alpha-AgSbS2 [C2/c], (111) slab by r2SCAN+rVV10 → γ_surf 0.44 J/m^2
La2TaNbO2N4 [P1], (001) slab by r²SCAN → γ_surf 1.46 J/m^2
Ag3VSe4 [P-43m], (111) surface by r2SCAN+rVV10 (remark: may be polar) → γ_surf 0.50 J/m^2
MnFe2Co intermetallic [F-43m], (211) slab by r²SCAN → γ_surf 2.36 J/m^2
Sc2Hf3BP3 [P6_3/mcm], (11-22) slab by GGA-PBEsol → γ_surf 1.82 J/m^2
Te3Se3 [R-3], (2-1-13) slab by r2SCAN+rVV10 → γ_surf 0.22 J/m^2
hafnium molybdenum silicide Hf2Mo3Si [P6_3/mmc], (11-23) slab by r²SCAN → γ_surf 2.64 J/m^2
Sr2SnO4 [P-62m], (10-10) surface by r²SCAN → γ_surf 1.10 J/m^2
strontium scandium oxide SrSc2O4 [Cmcm], (130) slab by r²SCAN → γ_surf 0.91 J/m^2
(SOF3)(BF4) [R3m], (01-15) slab by r2SCAN+rVV10 (remark: perhaps lowered by a distortion) → γ_surf 0.35 J/m^2
magnesium beryllium oxide MgBe7O8 [P3m1], (11-21) slab by r²SCAN (remark: may be polar) → γ_surf 1.10 J/m^2
lanthanum gallium oxide La3GaO6 [Cmc2_1], (201) slab by r²SCAN → γ_surf 1.10 J/m^2
Co3PtAl4 intermetallic [P4/mmm], (201) slab by r²SCAN → γ_surf 1.93 J/m^2
Nb3W [Pmma], (111) surface by r²SCAN → γ_surf 2.74 J/m^2
Mn2FeGa [Imm2], (100) surface by r²SCAN → γ_surf 1.72 J/m^2
pyrochlore-type WO3, (100) slab by r²SCAN → γ_surf 0.56 J/m^2
ZnSi2Se [R3m], (11-20) slab by r²SCAN → γ_surf 0.97 J/m^2
thallium indium sulfide TlIn2S4 [Fd-3m], (110) slab by r²SCAN → γ_surf 0.29 J/m^2
(NO)(BF4) [Pnma], (001) surface by r2SCAN+rVV10 → γ_surf 0.19 J/m^2
bismuth gallium oxide BiGaO4 [Cmmm], (331) slab by r²SCAN → γ_surf 0.85 J/m^2
scandium sulfide Sc3S4 [Cmmm], (021) slab by r²SCAN → γ_surf 0.55 J/m^2
Ba3C6F5 [P3m1], (0001) slab by r²SCAN → γ_surf 0.35 J/m^2
HgZn3Se4 [Pmn21], (010) surface by r2SCAN+rVV10 → γ_surf 0.41 J/m^2
lead oxide PbO2 [I4/m], (310) slab by r²SCAN → γ_surf 0.59 J/m^2